Relaxed structures from a DFT study of an O vacancy holding one H in amorphous In-Ga-Sn oxide (In:Ga:Sn = 4:1:1)

They can include metastable forms and reference structures, such as a clean host or a free molecule. Learned potentials proposed many of the starting structures, and made any amorphous part.

A periodic cell (Ga10In40O95Sn10), relaxed in r2SCAN:
155
Lattice="12.6577 0 0 0 12.6577 0 0 0 12.6577" pbc="T T T"
O 5.324 1.862 0.019
O 2.552 3.736 0.186
Ga 3.01 11.953 0.388
O 2.606 1.091 0.534
O 1.509 10.897 0.749
In 7.04 0.716 0.796
O 0.483 7.697 0.77
O 11.162 10.925 0.772
Sn 0.907 2.238 0.889
O 6.58 6.554 0.893
O 3.991 8.655 0.876
O 9.986 8.166 1.038
O 12.511 4.044 1.055
O 9.074 0.088 1.25
Sn 3.912 2.685 1.214
O 12.218 0.829 1.254
In 9.174 10.543 1.29
In 6.945 4.439 1.353
O 7.307 9.466 1.426
In 1.948 8.942 1.543
O 10.085 2.596 1.623
O 4.825 4.475 1.599
In 4.524 6.606 1.583
O 4.337 11.515 1.555
O 7.348 2.53 1.895
In 8.127 7.537 1.887
Ga 11.614 7.982 1.94
Sn 12.626 11.656 2.047
In 10.593 4.444 2.246
O 8.664 5.385 2.201
In 5.317 9.611 2.244
In 1.169 5.12 2.33
O 1.948 2.945 2.505
O 11.821 6.161 2.494
O 2.642 6.561 2.622
O -0.001 9.595 2.702
O 6.564 0.099 2.762
O 4.454 1.753 2.901
In 10.051 0.982 2.975
Ga 4.777 12.44 3.089
O 1.622 12.455 3.115
O 5.36 7.728 3.283
O 2.913 9.286 3.424
O 9.095 10.478 3.4
In 6.7 2.084 3.794
O 10.843 8.157 3.831
O 11.511 12.266 3.756
O 6.49 4.274 4.008
O 8.2 7.491 3.996
O 5.401 10.787 3.965
In 2.493 1.675 4.094
O 11.239 2.237 4.256
O 0.655 4.967 4.321
In 7.439 11.43 4.288
O 8.44 0.821 4.39
O 10.199 4.779 4.422
In 2.449 11.028 4.414
In 8.223 5.39 4.474
In 2.845 7.54 4.596
Ga 9.235 9.044 4.615
Ga 12.129 9.361 4.591
O 3.798 0.094 4.704
In 11.729 6.286 4.695
O 0.673 7.807 5.031
In 4.813 4.467 5.198
In 6.292 7.853 5.205
Ga 11.967 0.687 5.286
O 3.106 3.375 5.284
O 0.594 10.594 5.273
O 7.571 9.565 5.436
O 0.965 1.688 5.644
Ga 10.436 3.161 5.635
O 4.412 6.51 5.624
O 6.118 1.885 5.82
O 10.541 9.636 5.873
In 1.094 3.876 5.981
O 8.62 3.307 6.179
O 7.368 6.157 6.274
O 10.477 1.134 6.445
O 6.95 12.03 6.364
In 4.95 0.173 6.473
In 8.192 1.191 6.484
O 2.854 11.018 6.458
O 11.677 4.039 6.644
O 11.42 7.004 6.726
O 2.669 8.223 6.8
O 1.353 5.737 7.026
O 5.436 8.749 7.026
Sn 0.747 7.65 7.143
Ga 0.986 10.846 7.116
O 0.024 12.411 7.098
O 5.243 4.457 7.265
In 7.33 4.371 7.526
In 6.945 10.276 7.548
O 12.591 9.383 7.689
O 3.698 1.221 7.761
In 1.378 1.261 7.813
O 8.514 8.933 7.836
Sn 3.673 9.721 7.802
Sn 10.548 9.247 7.878
O 1.829 3.357 8.05
In 4.637 6.752 7.959
In 11.013 5.478 8.051
O 4.934 11.295 8.176
In 3.925 3.257 8.288
In 10.774 0.262 8.37
O 8.674 0.735 8.48
O 9.049 5.175 8.56
In 8.255 7.161 8.788
O 2.059 10.643 8.785
O 12.234 1.532 9.04
Sn 1.365 5.218 8.984
O 10.602 10.915 8.985
O 3.37 5.39 9.123
O 6.359 6.389 9.17
O 0.757 7.17 9.178
O 10.355 7.664 9.174
O 4.005 8.393 9.271
O 7.234 3.341 9.361
O 12.192 4.548 9.423
O 7.444 10.897 9.553
In 4.008 12.569 9.668
O 2.147 0.836 9.79
O 5.892 0.845 9.918
Sn 7.857 0.121 10.219
O 4.3 3.214 10.349
Ga 0.481 1.015 10.531
In 8.646 4.389 10.557
In 1.402 10.491 10.755
O 9.898 0.169 10.896
Sn 6.108 2.622 10.929
O 8.502 6.57 10.966
O 12.014 9.135 11.049
O 1.374 5.509 11.132
O 0.076 11.987 11.071
In 10.902 10.988 11.238
In 3.379 4.845 11.304
Sn 0.496 7.448 11.301
O 6.209 8.707 11.285
Ga 7.328 10.117 11.269
O 3.438 11.247 11.325
In 6.43 6.555 11.386
In 10.11 7.903 11.437
In 4.126 8.693 11.354
In 12.083 4.361 11.54
O 2.064 8.675 11.488
O 7.869 1.729 11.594
O 10.165 3.531 11.559
O 0.195 2.376 11.681
O 11.489 6.375 11.663
O 9.126 9.781 11.684
O 6.834 4.384 11.822
O 4.368 6.521 11.92
O 7.137 11.806 11.989
In 9.981 1.597 12.465

A periodic cell (Ga10HIn40O94Sn10, charge +1), relaxed in r2SCAN:
155
Lattice="12.6577 0 0 0 12.6577 0 0 0 12.6577" pbc="T T T"
O 5.291 1.878 0.102
O 2.563 3.873 0.362
Ga 2.971 12.004 0.413
O 2.571 1.149 0.606
O 11.16 10.864 0.728
O 6.635 6.505 0.779
O 0.403 7.733 0.754
O 3.946 8.764 0.808
O 1.524 10.901 0.841
In 7.003 0.714 0.875
Sn 0.848 2.236 0.954
O 12.483 4.066 1.017
O 9.925 8.124 1.063
O 7.34 9.552 1.196
O 9.053 0.093 1.282
O 12.166 0.804 1.253
Sn 3.915 2.727 1.307
In 9.208 10.526 1.291
In 6.973 4.441 1.353
In 4.58 6.651 1.474
In 1.941 8.878 1.557
O 4.33 11.621 1.584
O 10.14 2.612 1.719
O 4.869 4.493 1.777
In 7.99 7.607 1.909
In 5.394 9.764 1.943
O 7.337 2.527 1.957
Ga 11.559 7.976 1.951
Sn 12.58 11.602 1.999
In 10.571 4.561 2.088
In 1.244 5.14 2.194
O 8.665 5.438 2.227
O 2.637 6.682 2.344
O 11.909 6.146 2.538
O 1.797 2.969 2.605
O 12.622 9.567 2.74
O 6.505 0.125 2.895
O 5.651 7.862 2.884
In 10.102 0.989 2.997
O 4.36 1.727 2.982
Ga 4.735 12.418 3.201
O 1.52 12.506 3.201
O 8.993 10.329 3.372
O 2.816 9.203 3.485
O 11.304 12.034 3.556
O 10.808 8.083 3.847
In 6.822 2.116 3.91
O 5.47 10.582 3.901
O 8.086 7.522 4.037
In 2.506 1.682 4.148
O 6.678 4.274 4.149
O 10.318 4.687 4.332
O 1.158 5.459 4.342
In 7.469 11.419 4.301
O 8.493 0.774 4.377
In 2.25 10.972 4.362
In 8.343 5.506 4.498
In 2.568 7.319 4.486
O 11.344 1.774 4.646
Ga 12.003 9.383 4.612
In 11.83 6.294 4.708
Ga 9.163 8.963 4.659
O 3.798 0.002 4.823
In 5.91 8.416 4.876
In 4.902 4.657 5.115
O 3.272 3.445 5.237
O 4.449 6.699 5.219
O 0.649 8.045 5.16
O 0.192 10.884 5.277
Ga 11.758 12.62 5.344
H 1.192 2.109 5.468
Ga 10.636 3.204 5.527
O 7.559 9.601 5.503
In 1.329 4.04 5.912
O 10.47 9.516 5.905
O 6.325 1.993 5.991
O 8.972 2.993 6.302
O 2.613 10.659 6.326
O 6.944 12.019 6.373
In 5.054 0.341 6.548
In 8.414 0.948 6.501
O 11.895 4.113 6.48
O 7.84 5.908 6.496
O 10.349 12.629 6.568
O 11.501 6.945 6.709
O 0.513 0.083 6.79
O 5.369 8.834 6.944
O 2.773 8.014 7.03
O 1.397 5.788 7.063
Ga 0.936 10.957 7.134
O 5.303 4.646 7.198
Sn 0.767 7.704 7.226
In 7.439 4.025 7.4
In 6.932 10.252 7.593
O 12.582 9.465 7.7
O 3.752 1.348 7.821
Sn 3.635 9.75 7.774
Sn 10.496 9.196 7.916
In 1.466 1.421 7.989
O 1.941 3.436 8.013
In 11.042 5.433 8.039
In 4.593 6.864 8
O 8.472 8.907 7.954
O 4.835 11.382 8.085
In 4.068 3.41 8.302
In 8.246 6.912 8.471
In 10.624 0.191 8.637
O 8.608 0.829 8.605
O 9.15 4.894 8.606
O 2.065 10.812 8.767
Sn 1.393 5.241 9.004
O 12.226 1.376 9.071
O 6.312 6.531 9.15
O 10.342 7.499 9.05
O 10.609 10.814 9.077
O 3.394 5.448 9.171
O 0.701 7.161 9.217
O 4.08 8.567 9.309
O 7.071 3.354 9.355
O 12.25 4.449 9.367
O 7.348 10.912 9.604
In 3.972 12.57 9.682
O 2.161 0.906 9.911
O 5.83 0.831 10.005
Sn 7.776 0.111 10.299
O 4.237 3.226 10.398
Ga 0.468 0.951 10.615
In 8.607 4.301 10.557
In 1.415 10.472 10.717
O 9.885 0.128 10.922
O 8.495 6.463 10.866
Sn 6.044 2.616 10.982
O 11.914 9.039 11.001
O 1.349 5.49 11.144
O 0.072 11.921 11.13
In 6.449 6.581 11.293
Sn 0.431 7.426 11.332
Ga 7.319 10.091 11.343
In 10.884 10.898 11.251
In 3.355 4.861 11.355
In 10.025 7.809 11.361
O 2.013 8.656 11.444
In 4.099 8.722 11.354
O 6.175 8.713 11.369
O 3.39 11.284 11.364
In 12.054 4.31 11.481
O 7.833 1.726 11.642
O 10.135 3.48 11.627
O 9.117 9.72 11.643
O 0.229 2.364 11.707
O 11.442 6.307 11.664
O 6.799 4.345 11.836
O 4.37 6.538 11.913
O 7.107 11.802 12.057
In 9.943 1.567 12.531

A periodic cell (Ga10HIn40O94Sn10, charge +1), relaxed in HSE06:
155
Lattice="12.6577 0 0 0 12.6577 0 0 0 12.6577" pbc="T T T"
O 5.316 1.905 0.098
O 2.585 3.864 0.359
Ga 2.985 12.024 0.425
O 2.6 1.165 0.606
O 0.409 7.755 0.743
O 11.14 10.877 0.732
O 6.639 6.504 0.8
O 3.924 8.752 0.817
O 1.526 10.924 0.817
In 7 0.716 0.884
Sn 0.874 2.239 0.923
O 12.489 4.046 1.003
O 9.934 8.087 1.057
O 12.214 0.796 1.182
O 9.039 0.099 1.294
Sn 3.936 2.729 1.296
In 6.981 4.428 1.343
O 7.358 9.545 1.271
In 9.197 10.55 1.308
In 4.585 6.637 1.488
In 1.921 8.916 1.547
O 4.328 11.6 1.593
O 10.154 2.589 1.72
O 4.889 4.486 1.751
In 8.013 7.59 1.903
Ga 11.569 7.962 1.941
In 5.394 9.747 1.935
O 7.321 2.523 1.981
Sn 12.579 11.62 1.982
In 10.568 4.532 2.103
In 1.231 5.105 2.197
O 8.665 5.394 2.218
O 2.631 6.632 2.318
O 11.902 6.116 2.518
O 1.781 2.963 2.591
O 12.636 9.597 2.727
O 6.491 0.117 2.899
O 5.622 7.862 2.9
In 10.07 0.993 3.017
O 4.34 1.722 2.965
Ga 4.723 12.414 3.2
O 1.53 12.491 3.188
O 9.012 10.358 3.396
O 2.788 9.197 3.468
O 11.326 12.086 3.532
O 10.858 8.084 3.821
In 6.81 2.112 3.922
O 5.456 10.57 3.892
O 8.157 7.496 3.993
In 2.506 1.693 4.134
O 6.661 4.269 4.202
O 10.305 4.689 4.35
O 1.13 5.455 4.333
In 7.451 11.405 4.301
O 8.474 0.763 4.382
In 2.539 7.287 4.404
In 2.222 10.962 4.355
In 8.327 5.5 4.498
Ga 9.148 8.958 4.648
Ga 12.018 9.373 4.607
O 11.308 1.781 4.661
In 11.822 6.293 4.687
O 3.79 0.002 4.818
In 5.809 8.475 4.875
O 3.261 3.48 5.219
In 4.895 4.689 5.165
O 4.393 6.718 5.194
O 0.694 8.056 5.167
O 0.164 10.891 5.269
Ga 11.749 12.636 5.341
H 1.201 2.113 5.452
O 7.52 9.558 5.469
Ga 10.624 3.21 5.554
In 1.328 4.053 5.917
O 10.459 9.462 5.897
O 6.323 1.932 5.969
O 8.964 2.971 6.336
O 2.585 10.606 6.304
O 6.938 11.988 6.369
In 5.041 0.337 6.538
In 8.402 0.927 6.502
O 11.901 4.092 6.499
O 7.868 5.897 6.502
O 10.346 12.623 6.571
O 11.55 6.909 6.677
O 0.532 0.085 6.77
O 5.335 8.877 6.951
O 1.424 5.79 7.068
Ga 0.919 10.948 7.117
O 5.339 4.601 7.219
Sn 0.78 7.699 7.221
O 2.782 8.018 7.183
In 7.47 4.037 7.428
In 6.922 10.247 7.588
O 12.565 9.449 7.664
O 3.765 1.371 7.823
Sn 3.617 9.788 7.798
O 8.461 8.925 7.949
Sn 10.488 9.196 7.907
In 1.456 1.426 7.982
O 1.944 3.437 8.024
In 11.056 5.451 8.039
In 4.563 6.94 8.109
O 4.796 11.426 8.08
In 4.064 3.419 8.309
In 8.248 6.924 8.447
In 10.608 0.169 8.636
O 8.598 0.782 8.607
O 9.169 4.918 8.617
O 2.039 10.801 8.744
Sn 1.393 5.252 9.003
O 10.326 7.486 8.98
O 12.211 1.347 9.057
O 10.606 10.799 9.072
O 3.39 5.461 9.18
O 6.321 6.574 9.166
O 0.672 7.152 9.208
O 7.132 3.359 9.38
O 12.26 4.464 9.365
O 4.157 8.671 9.357
O 7.314 10.918 9.606
In 3.999 12.63 9.681
O 2.142 0.871 9.88
O 5.85 0.855 10.025
Sn 7.777 0.103 10.314
O 4.287 3.265 10.395
Ga 0.451 0.943 10.6
In 8.649 4.324 10.563
In 1.497 10.549 10.72
O 9.873 0.107 10.936
O 8.508 6.472 10.88
Sn 6.083 2.638 10.985
O 11.816 8.981 11.028
O 1.365 5.51 11.132
O 0.059 11.9 11.089
In 6.475 6.595 11.315
Sn 0.416 7.441 11.314
Ga 7.309 10.092 11.328
In 10.879 10.875 11.253
In 3.351 4.86 11.36
In 10.02 7.798 11.416
O 1.989 8.688 11.391
In 4.091 8.674 11.386
O 6.17 8.714 11.447
O 3.406 11.357 11.363
In 12.067 4.304 11.473
O 10.158 3.452 11.61
O 7.839 1.711 11.66
O 0.302 2.385 11.669
O 11.457 6.29 11.651
O 9.097 9.718 11.661
O 6.845 4.353 11.842
O 4.39 6.521 11.916
O 7.107 11.799 12.064
In 9.926 1.555 12.533

A periodic cell (Ga10In40O95Sn10), relaxed in HSE06:
155
Lattice="12.6577 0 0 0 12.6577 0 0 0 12.6577" pbc="T T T"
O 5.349 1.901 0.018
O 2.595 3.739 0.186
Ga 3.012 11.971 0.385
O 2.637 1.11 0.547
In 7.034 0.725 0.799
O 0.511 7.71 0.779
O 1.515 10.916 0.765
O 11.151 10.959 0.78
Sn 0.941 2.255 0.869
O 6.588 6.551 0.905
O 3.978 8.62 0.891
O 10.001 8.152 1.033
O 12.537 4.047 1.054
O 12.278 0.835 1.214
Sn 3.935 2.693 1.219
O 9.059 0.098 1.258
In 6.958 4.43 1.34
In 9.177 10.559 1.298
O 7.327 9.459 1.412
O 4.327 11.493 1.548
O 10.107 2.59 1.619
O 4.853 4.473 1.61
In 4.53 6.592 1.622
In 1.945 8.979 1.553
O 7.349 2.531 1.91
In 8.145 7.534 1.871
Ga 11.628 7.975 1.935
Sn 12.626 11.679 2.04
O 8.668 5.367 2.197
In 5.341 9.597 2.214
In 10.599 4.432 2.262
In 1.171 5.094 2.372
O 1.956 2.946 2.5
O 11.817 6.148 2.494
O 2.669 6.491 2.69
O 12.641 9.608 2.695
O 6.552 0.102 2.755
O 4.447 1.74 2.894
In 10.016 0.984 2.979
Ga 4.772 12.416 3.079
O 1.615 12.451 3.129
O 5.368 7.737 3.282
O 2.866 9.269 3.449
O 9.073 10.477 3.401
O 11.509 12.298 3.721
In 6.681 2.072 3.796
O 10.841 8.152 3.823
O 5.417 10.768 3.924
O 6.483 4.249 4.047
O 8.198 7.488 3.97
In 2.505 1.673 4.085
O 11.199 2.231 4.247
O 0.598 4.941 4.336
In 7.423 11.421 4.291
O 8.419 0.807 4.393
O 10.173 4.78 4.439
In 8.203 5.399 4.442
In 2.414 11.023 4.419
In 2.816 7.539 4.623
Ga 9.218 9.037 4.608
Ga 12.12 9.35 4.586
O 3.799 0.073 4.696
In 11.707 6.292 4.689
O 0.646 7.796 5.045
In 4.811 4.492 5.219
In 6.282 7.855 5.201
Ga 11.964 0.696 5.265
O 3.109 3.392 5.258
O 0.557 10.599 5.269
O 7.554 9.547 5.426
O 0.968 1.693 5.622
Ga 10.409 3.142 5.624
O 4.399 6.521 5.643
O 6.128 1.842 5.812
O 10.517 9.592 5.877
In 1.105 3.872 5.979
O 8.626 3.273 6.236
O 7.344 6.138 6.232
O 10.465 1.081 6.422
O 2.825 10.991 6.449
O 6.932 12.003 6.367
In 4.942 0.171 6.466
In 8.178 1.166 6.487
O 11.685 3.932 6.65
O 11.413 6.93 6.738
O 2.623 8.223 6.803
O 1.314 5.731 7.036
O 5.411 8.757 7.019
Ga 0.964 10.835 7.111
O 0.048 12.423 7.094
Sn 0.708 7.642 7.155
O 5.26 4.441 7.273
In 7.347 4.392 7.528
In 6.912 10.268 7.558
O 12.546 9.373 7.661
O 3.718 1.237 7.756
In 1.366 1.278 7.804
O 8.486 8.947 7.839
Sn 3.643 9.71 7.798
Sn 10.512 9.289 7.888
O 1.841 3.365 8.044
In 11.025 5.362 7.997
In 4.667 6.763 7.979
O 4.893 11.295 8.169
In 10.774 0.273 8.348
In 3.928 3.263 8.289
O 8.671 0.718 8.484
O 9.069 5.208 8.561
In 8.293 7.187 8.825
O 2.026 10.592 8.767
O 12.223 1.526 9.039
Sn 1.377 5.242 8.986
O 10.601 10.946 8.982
O 3.375 5.397 9.111
O 6.392 6.423 9.176
O 0.774 7.186 9.186
O 10.335 7.757 9.207
O 4.018 8.392 9.264
O 7.262 3.375 9.372
O 12.215 4.572 9.429
O 7.416 10.901 9.565
O 2.138 0.818 9.748
In 4.021 12.598 9.658
O 5.903 0.86 9.93
Sn 7.86 0.115 10.226
O 4.338 3.244 10.336
Ga 0.486 1.024 10.522
In 8.67 4.41 10.559
In 1.428 10.52 10.742
O 9.879 0.165 10.93
Sn 6.133 2.638 10.922
O 8.525 6.577 10.982
O 1.396 5.529 11.123
O 12.02 9.146 11.084
O 0.083 11.992 11.055
In 3.385 4.841 11.297
Sn 0.51 7.468 11.303
O 6.2 8.711 11.312
Ga 7.326 10.122 11.285
In 10.912 11.004 11.251
O 3.414 11.314 11.31
In 6.458 6.562 11.404
In 10.136 7.925 11.442
In 4.122 8.616 11.355
O 10.185 3.532 11.541
In 12.1 4.375 11.544
O 2.071 8.7 11.47
O 7.87 1.729 11.592
O 0.278 2.416 11.653
O 11.517 6.39 11.656
O 9.129 9.794 11.693
O 6.868 4.391 11.824
O 4.397 6.495 11.914
O 7.133 11.817 11.992
In 9.945 1.612 12.465

A periodic cell (Ga10HIn40O94Sn10, net moment 1 μB), relaxed in r2SCAN:
155
Lattice="12.6577 0 0 0 12.6577 0 0 0 12.6577" pbc="T T T"
O 2.547 3.655 0.024
Ga 3.012 11.908 0.383
O 2.643 1.049 0.452
O 0.374 7.746 0.739
O 1.511 10.826 0.699
In 7.04 0.755 0.804
Sn 0.974 2.233 0.753
O 11.149 10.904 0.768
O 6.487 6.556 0.921
O 3.889 8.595 0.889
O 12.536 3.993 1.042
O 9.927 8.177 1.05
O 12.31 0.792 1.108
Sn 3.917 2.701 1.118
O 9.073 0.103 1.306
In 9.133 10.586 1.29
In 6.892 4.451 1.404
O 7.253 9.484 1.361
O 4.341 11.452 1.525
O 4.773 4.464 1.647
In 4.417 6.564 1.591
In 1.888 8.867 1.663
O 10.297 2.494 1.896
O 7.462 2.553 1.878
In 10.511 4.488 1.902
In 8.04 7.568 1.854
Ga 11.564 7.98 1.94
Sn 12.643 11.63 1.973
O 8.658 5.426 2.178
In 5.278 9.556 2.207
In 1.123 5.093 2.326
O 1.987 2.94 2.411
O 11.757 6.123 2.437
O 2.528 6.588 2.679
O 12.641 9.58 2.717
O 6.559 0.095 2.751
O 4.449 1.693 2.793
In 10.055 0.912 3.132
O 1.621 12.401 3.091
Ga 4.78 12.375 3.055
O 5.31 7.697 3.258
O 9.035 10.438 3.378
O 2.793 9.284 3.591
O 11.409 12.06 3.587
In 6.732 2.07 3.742
O 10.769 8.114 3.774
O 6.579 4.262 3.909
O 5.41 10.735 3.918
In 2.603 1.701 3.987
O 8.126 7.481 3.958
O 0.448 4.739 4.251
In 7.409 11.394 4.285
O 8.405 0.783 4.392
In 8.293 5.404 4.396
O 10.242 4.651 4.47
In 2.33 11.066 4.529
Ga 9.153 8.995 4.574
Ga 12.061 9.323 4.579
O 3.867 0.064 4.689
In 11.687 6.261 4.665
In 2.734 7.484 4.767
O 11.23 1.699 4.875
O 0.506 7.844 5.015
O 3.303 3.47 5.106
In 6.216 7.889 5.199
In 5.068 4.543 5.296
O 0.278 10.796 5.321
O 7.522 9.541 5.42
Ga 11.646 12.516 5.432
H 1.53 1.433 5.494
Ga 10.636 3.238 5.672
O 4.52 6.596 5.726
O 6.253 1.97 5.771
O 10.467 9.473 5.839
In 1.489 4.19 5.893
O 7.335 5.994 6.158
In 5.083 0.319 6.405
O 1.974 6.12 6.429
O 6.935 12.025 6.37
In 8.317 1.057 6.49
O 8.95 3.103 6.478
O 10.108 12.399 6.488
O 2.575 11.441 6.596
O 12.063 3.757 6.747
O 2.366 8.733 6.651
O 11.57 6.64 6.791
O 5.313 8.909 6.995
Sn 0.741 7.531 7.19
Ga 0.827 10.752 7.225
O 0.037 12.5 7.175
O 5.407 4.382 7.338
In 1.924 0.822 7.404
O 1.837 2.996 7.65
In 7.55 4.357 7.574
O 12.423 9.288 7.647
In 6.814 10.326 7.596
O 3.982 1.321 7.797
O 8.39 9.006 7.813
Sn 3.587 9.799 7.85
Sn 10.392 9.435 7.852
In 4.538 6.649 8.012
O 4.837 11.355 8.211
In 3.891 3.38 8.343
In 10.69 0.203 8.45
O 8.682 0.85 8.575
Sn 0.028 3.435 8.61
O 9.062 5.48 8.601
In 11.101 6.166 8.782
O 1.906 10.537 8.823
In 8.097 7.314 8.906
O 3.24 5.3 8.962
O 12.104 1.585 9.058
O 0.416 6.967 9.129
O 10.597 10.928 9.124
O 6.255 6.475 9.238
O 3.864 8.338 9.203
O 10.194 7.989 9.271
O 7.465 3.455 9.472
O 2.175 0.811 9.551
O 7.4 10.96 9.595
O 11.177 4.262 9.69
In 4.135 0.022 9.766
O 5.987 0.951 9.95
Sn 7.896 0.173 10.3
Ga 0.59 1 10.425
O 4.367 3.271 10.375
In 8.874 4.525 10.639
In 1.389 10.482 10.84
Sn 6.21 2.752 10.937
O 9.945 0.248 10.978
In 3.096 4.903 11.04
O 8.449 6.702 11.042
O 0.094 12.035 10.99
O 12.014 9.196 11.099
Sn 0.439 7.455 11.251
In 4.071 8.54 11.319
O 6.142 8.721 11.272
Ga 7.236 10.16 11.317
In 10.919 11.051 11.306
O 3.418 11.32 11.287
O 11.319 6.439 11.351
In 6.367 6.498 11.423
O 2.039 8.629 11.405
O 0.24 2.415 11.525
O 1.193 5.611 11.469
In 10.038 8.054 11.538
In 12.088 4.45 11.649
O 7.941 1.776 11.663
O 9.059 9.911 11.742
O 6.935 4.436 11.887
O 4.282 6.431 11.877
O 7.085 11.858 12.02
O 10.087 3.821 12.214
In 9.992 1.629 12.646
O 5.391 1.927 12.656

A periodic cell (Ga10HIn40O94Sn10, net moment 1 μB), relaxed in HSE06:
155
Lattice="12.6577 0 0 0 12.6577 0 0 0 12.6577" pbc="T T T"
O 5.41 1.97 0.012
O 2.578 3.649 0.009
Ga 3.003 11.922 0.391
O 2.662 1.064 0.474
Sn 0.997 2.245 0.735
O 1.508 10.842 0.723
In 7.037 0.773 0.814
O 0.398 7.751 0.756
O 11.134 10.938 0.77
O 6.489 6.558 0.932
O 3.871 8.568 0.906
O 12.564 4.002 1.014
O 9.94 8.146 1.04
O 12.348 0.804 1.091
Sn 3.926 2.714 1.125
O 9.064 0.121 1.317
In 9.131 10.609 1.294
In 6.891 4.449 1.392
O 7.272 9.475 1.354
O 4.326 11.435 1.527
In 4.418 6.561 1.628
O 4.786 4.47 1.654
In 1.879 8.903 1.676
In 10.507 4.496 1.815
In 8.059 7.56 1.841
O 10.3 2.503 1.87
O 7.45 2.564 1.899
Ga 11.57 7.963 1.94
Sn 12.633 11.652 1.975
O 8.659 5.405 2.17
In 5.299 9.545 2.178
O 1.99 2.948 2.402
In 1.111 5.072 2.362
O 11.745 6.096 2.432
O 2.543 6.531 2.727
O 12.616 9.594 2.713
O 6.554 0.107 2.752
O 4.44 1.691 2.787
Ga 4.786 12.359 3.048
In 10.044 0.947 3.134
O 1.604 12.403 3.101
O 5.299 7.712 3.267
O 9.024 10.426 3.373
O 2.749 9.275 3.61
O 11.405 12.106 3.575
In 6.732 2.065 3.754
O 10.772 8.097 3.772
O 8.12 7.473 3.932
O 5.44 10.72 3.879
In 2.62 1.708 3.975
O 6.575 4.25 3.955
O 0.427 4.732 4.272
In 7.411 11.381 4.287
O 8.405 0.764 4.392
In 8.278 5.413 4.392
O 10.211 4.686 4.545
In 2.299 11.068 4.519
Ga 9.147 8.98 4.564
Ga 12.053 9.314 4.577
O 3.872 0.045 4.677
In 11.677 6.255 4.672
In 2.713 7.476 4.777
O 11.199 1.72 4.873
O 0.493 7.84 5.019
O 3.3 3.495 5.094
In 6.207 7.902 5.199
In 5.053 4.571 5.306
O 0.254 10.796 5.312
O 7.525 9.517 5.416
Ga 11.637 12.546 5.424
H 1.548 1.448 5.471
Ga 10.619 3.25 5.694
O 6.272 1.91 5.768
O 4.526 6.611 5.755
O 10.451 9.444 5.843
In 1.488 4.196 5.898
O 7.355 6.003 6.17
In 5.08 0.297 6.394
O 1.955 6.125 6.416
O 6.926 11.992 6.372
In 8.303 1.034 6.489
O 8.947 3.067 6.517
O 10.113 12.416 6.494
O 2.564 11.429 6.576
O 2.368 8.714 6.662
O 12.064 3.734 6.758
O 11.591 6.626 6.798
O 5.305 8.941 6.993
O 0.055 12.525 7.142
Sn 0.737 7.537 7.19
Ga 0.812 10.766 7.207
O 5.437 4.343 7.323
In 1.942 0.821 7.379
O 1.85 2.99 7.634
In 7.568 4.35 7.571
O 12.415 9.295 7.623
In 6.802 10.326 7.624
O 3.99 1.318 7.779
Sn 10.391 9.43 7.849
Sn 3.576 9.799 7.843
O 8.386 9.028 7.851
In 4.551 6.671 8.032
O 4.809 11.359 8.212
In 3.908 3.379 8.329
In 10.659 0.194 8.453
O 8.651 0.802 8.583
Sn 0.031 3.393 8.602
O 9.075 5.472 8.611
In 11.122 6.166 8.776
O 1.898 10.53 8.799
In 8.116 7.301 8.886
O 3.28 5.297 8.952
O 12.062 1.566 9.073
O 0.414 7 9.13
O 10.602 10.922 9.114
O 6.264 6.516 9.245
O 10.2 7.976 9.248
O 3.877 8.354 9.203
O 2.16 0.795 9.518
O 7.473 3.469 9.484
O 7.359 10.958 9.627
O 11.222 4.281 9.679
In 4.128 0.035 9.751
O 5.976 0.947 9.99
Sn 7.878 0.161 10.321
Ga 0.585 0.987 10.41
O 4.388 3.278 10.353
In 8.875 4.54 10.64
In 1.415 10.504 10.81
Sn 6.218 2.761 10.937
O 9.922 0.228 10.999
In 3.111 4.898 11.027
O 8.456 6.709 11.033
O 0.094 12.019 10.975
O 11.989 9.18 11.121
Sn 0.442 7.465 11.258
In 4.056 8.489 11.324
O 6.114 8.729 11.322
Ga 7.229 10.154 11.348
In 10.921 11.044 11.309
O 3.386 11.378 11.284
O 1.215 5.628 11.438
O 11.34 6.44 11.37
In 6.382 6.513 11.433
O 2.031 8.654 11.384
O 0.289 2.419 11.504
In 10.049 8.05 11.532
In 12.126 4.452 11.623
O 7.937 1.774 11.667
O 9.06 9.899 11.748
O 6.946 4.446 11.885
O 4.3 6.415 11.864
O 7.099 11.859 12.048
O 10.109 3.823 12.188
In 9.97 1.624 12.64
